DFT results

We ran DD-PBE0 on HSE06 geometries on the C_O-Ta_Zr complex in monoclinic ZrO2 (charge 0, spin 1/2, on the O site with 4 Zr at a mean 2.21 Å, about C1 symmetry, nucleus: Zr with 6 O at 2.04 to 2.29 Å and 1 C at 2.35 Å, 2.35 Å from the atom with the most spin) (remark: hardly checked against measurements for such a metal; this charge is never the stable one; the isotropic part is numerically unsure by about 3 MHz; the isotropic part lacks core polarization) and found that its isotropic hyperfine parameter a for zirconium-91 is -58.6 MHz.
When the La_Zr-W_Hf complex in ordered Hf0.5Zr0.5O2 [Pc] (polar orthorhombic phase, Hf and Zr in alternate (001) planes, charge -3, spin 1, about C1 symmetry, nucleus: Zr with 7 O at 2.06 to 2.22 Å, 3.46 Å from the atom with the most spin) is calculated with HSE (remark: hardly checked against measurements for such a metal; the isotropic part is numerically unsure by about 3 MHz; the isotropic part lacks core polarization), the isotropic hyperfine parameter a for zirconium-91 is -7.82 MHz.
We ran HSE on the La_Hf-Zr_Hf complex in monoclinic HfO2 [P21/c] (charge +1, spin 1, about C1 symmetry, nucleus: Zr with 7 O at 2.05 to 2.20 Å, part of the defect, 2.05 Å from the atom with the most spin) (remark: the isotropic part is numerically unsure by about 3 MHz; the isotropic part lacks core polarization) and found that its isotropic hyperfine parameter a for zirconium-91 is 6.70 MHz.